Within LAK on r²SCAN geometries, a Zn atom (bonded to 4 O at 1.91 to 2.01 Å) in amorphous ternary oxide containing gallium and zinc in a mole ratio of 1 to 5 (pristine, quenched model 6) (remark: such values missed their lab check; a learned potential made the glass) is found to have a C_Q (e²qQ/h) of ⁶⁷Zn of 10.9 MHz.